DFT results

Within DFT-PBEsol, the band of the bend of OH bonded to Si (the 3rd highest in wavenumber of 3 such; one mode per cell) at the reacting site after the step O-H* + Mo(NtBu)2(NMe2)2 → O-Mo(NtBu)2(NMe2)* + HNMe2 on α-cristobalite SiO2(101) with 4.9 single silanols per nm² (1.6 nm² cell) (remark: not checked against measurements; the product may have lower forms; less sure, as it couples to atoms that were held) is found to have an infrared intensity (per cell, field normal to the surface) of 11 km/mol.

Within r2SCAN+rVV10, the band of the Si-Si stretch of SiH2 bonded to two Si (mixed with the Si-Si stretch of SiH3 bonded to Si; motion of the slab's own bonds; one mode per cell) at the reacting site after the step Si2H6(g) → Si2H5* + H* (at an adatom and the nearest rest atom (bare Si and bare Si)) on clean Si(111)-2×2 with adatoms (1.5 nm² per periodic cell) (remark: not checked against measurements; this method's intensities are noisy on Si and Ge, and weak ones by twofold or more; the product may have lower forms) is found to have an infrared intensity (per cell, field normal to the surface) of 0.0 km/mol.

The band of the antisymmetric N-H stretch of hydrogen-bonded NH2 bonded to N (mixed with the N-H stretch of NH bonded to Mo and N; one mode per cell) at the reacting site after the step N-MoF5* + N2H4 → N-MoF4(NHNH2)* + HF (earlier: MoF6 binds at N-H and loses F as HF; one surface proton had also moved) on β-Si3N4(0001) with 6.0 NH2 and 6.0 NH per nm² (1.5 nm² cell) was studied in DFT-PBEsol (remark: not checked against measurements; the product may have lower forms), where its infrared intensity (per cell, field normal to the surface) equals 0.5 km/mol.